Calculated properties

formula	symmetry	method	cohesive energy correction ΔE_coh from diffusion quantum Monte Carlo [eV per atom]
orthorhombic Li2Si2O5 (lithium disilicate)	Ccc2	diffusion Monte Carlo on cohesion (with LDA's fixed nodes, against r²SCAN+rVV10)	-0.04